First-principles data

With GGA-PBEsol, we obtain for a neutral missing tantalum atom (5-fold site) in monoclinic scandium tantalum carbide Sc₂Ta₃C₄ (No. 12) (27 atoms per supercell) a D(E) averaged from about 0.4 eV below to about 0.4 eV above E_F of 0.327 states/eV per atom. Calculations on monoclinic cadmium palladium telluride CdPd₈Te₆ (No. 6) (middle pair) with r²SCAN yield a minimum Cd–Cd separation of 3.901 angstrom. Calculations on an aluminum-on-indium substitution (4-fold site) in tetragonal Au-Cu-In-Sn compound Au₂CuIn₂Sn (No. 115) (1/8 substitution) with r²SCAN yield a substitution energy E_sub of -0.3 eV. With r²SCAN, we obtain for the (110) surface of Ti3VFe4 (P4/mmm) (8.2 Å film) (remark: doubtful) a D(E) averaged from about 0.2 eV below to about 0.2 eV above E_F of 0.751 states/eV per atom, a spin polarization P close to the Fermi level of -34.97 % and a highest spin magnetic moment among all atomic sites of 2.030 μB. Calculations on the (10-10) trigonal Fe-Co compound Fe₂Co surface (No. 164) (3.4-Å-thick slab) with HSE yield a D(E) averaged from about 0.2 eV below to about 0.2 eV above E_F of 0.317 states/eV per atom, a spin polarization P close to the Fermi level of -25.88 % and a highest spin magnetic moment among all atomic sites of 3.275 μB. With HSE, we obtain for a rubidium-on-cesium substitution in orthorhombic CsHO (No. 62) (1/16 substitution) a computed maximum bandgap in the neighbourhood of the Fermi energy of 5.223 eV and a computed highest occupied to lowest unoccupied eigenvalue gap of 5.223 eV. Calculations on the (110) monoclinic scandium chromium fluoride Sc₂CrF₈ surface (No. 12) (5.1-Å-thick slab) with PBEsol+U (remark: doubtful: it includes the strain energy of another functional's geometry) yield a surface energy of 0.5 J/m^2. With GGA-PBEsol, we obtain for monoclinic Co-Pt-Al compound CoPt₂Al₄ (No. 10) a computed electronic band gap of 0.0 eV.